Calculated properties

Compound, Space group, Case, Theory, Remark, Result
Mg3Zr2TaZn3Sn3, P-1, -, LDA, doubtful: it includes the strain energy of another functional's geometry, ΔH_f -0.21 eV atom⁻¹
tetragonal Ti₂C (dititanium carbide), I4₁/amd, "vanadium-for-Ti substitution, 1-in-16 replacement", HSE, -, mean density of states in a window of roughly ±0.4 eV centred on E_F 0.290 states/eV per atom
CuP₄, -, "(010)-oriented film, thickness t ≈ 7 Å", HSE, -, mean density of states in a window of roughly ±0.2 eV centred on E_F 0.220 states/eV per atom
(110) cubic TaW surface, Fd3̄m, film thickness 6.8 Å, HSE, -, theoretical energy band gap 0.00 eV
cubic ScTaRuIr, F4̄3m, -, r²SCAN, -, mean density of states in a window of roughly ±0.4 eV centred on E_F 0.797 states/eV per atom
rhombohedral Pt₄CuAl₇, R3m, "neutral Cu(Al) defect (site 1 of 7), 48-atom cell, chemical potentials of the pure elements", r²SCAN, -, formation energy E_f 1.52 eV
rhombohedral ordered Hf₀.₇₅Zr₀.₂₅N, R3m, "neutral Vac(Hf) defect (site 1 of 3), 32-atom cell, chemical potentials of the pure elements", PET-OMAD-S (machine-learned potential), -, formation energy E_f 3.50 eV
tetragonal Sc₃Ni₂Ga, P4/mmm, "Co(Ni) defect, 1-in-8 replacement", GGA-PBEsol, -, mean density of states in a window of roughly ±0.4 eV centred on E_F 0.671 states/eV per atom
W2STe3, P-3m1, "Nb substituting for W (next to 6 Te), 25% Nb", LDA, "doubtful: the moment doesn't fit the electron count, so bands are partly filled on this k-mesh", total spin moment per cell 0.569 μ_B; maximum local spin moment 0.207 μ_B
tetragonal LaPt₂Zn₂, P4/mmm, -, SOGGA, -, mean density of states in a window of roughly ±0.4 eV centred on E_F 0.477 states/eV per atom
(112̄0) rhombohedral PdGaO₂ surface, R3̄m, film thickness 13.2 Å, HSE, -, mean density of states in a window of roughly ±0.2 eV centred on E_F 0.064 states/eV per atom
monoclinic MgGeNb₂O₈, Cm, "Ti(Nb) defect (site 2 of 2), 1-in-8 replacement", r2SCAN+D3(BJ)-ATM, doubtful, total spin moment per cell 1 μ_B
(010) orthorhombic Ag₅Cu₄ surface, Fmmm, film thickness 8.1 Å, r2SCAN+D4, -, mean density of states in a window of roughly ±0.2 eV centred on E_F 0.338 states/eV per atom
orthorhombic RbCuMnTe₂, Imm2, "neutral Te(Mn) defect, 30 atoms per supercell", vdW-DF-cx, -, total spin moment per cell 5 μ_B; maximum local spin moment 4.038 μ_B
Sr2ZnPAs, P21/m, "(100) surface, 14.1 Å film", HSE, -, avg. NN distance r_NN 2.603 angstrom; separation of the film's two opposite outermost atomic planes 12.08 angstrom; shortest interatomic contact 2.275 angstrom
PtAl4Si, R-3m, "(10-10) surface, 6.1 Å film", optB88-vdW, -, mean density of states in a window of roughly ±0.2 eV centred on E_F 0.338 states/eV per atom
Hf3Co4Ge2Si2, C2/m, "V substituting for Hf (6-fold site), 1 in 9", MACE-MPA-0 (machine-learned potential), -, substitution energy E_sub 1.56 eV
triclinic FeTi₂O₅ (iron dititanate), P1̄, "S(O) defect (next to 2 Fe and 2 Ti), 1-in-20 replacement", BEEF-vdW, doubtful: it includes the strain energy of another functional's geometry, substitution energy E_sub 3.27 eV
monoclinic Mg₄Pd₂Sn₅, P2/m, "Cd(Sn) defect (site 2 of 3), 1-in-15 replacement", SCAN+rVV10, -, mean density of states in a window of roughly ±0.4 eV centred on E_F 0.327 states/eV per atom
Pd2AuGa2, P4/mbm, "(100) surface, 7.1 Å film", GGA-PBEsol, -, electron work function 4.74 eV
(001) tetragonal SrAgBi surface, P4/nmm, film thickness 7.5 Å, HSE, -, theoretical energy band gap 0.15 eV
orthorhombic SrCaMgAsSb, Cmc2₁, -, GGA-PBEsol, -, transverse elastic wave velocity in the polycrystal 2.473 km/s; Debye temperature from elastic constants 266.9 K
rhombohedral NaCrSe₂, R3m, -, r²SCAN, -, theoretical max. energy gap near E_F 0.998 eV; theoretical ε(lowest unoccupied) − ε(highest occupied) 0.998 eV
rhombohedral RbHS (rubidium hydrogen sulfide), R3m, -, DD-RSH-CAM, -, theoretical max. energy gap near E_F 6.106 eV; theoretical ε(lowest unoccupied) − ε(highest occupied) 6.106 eV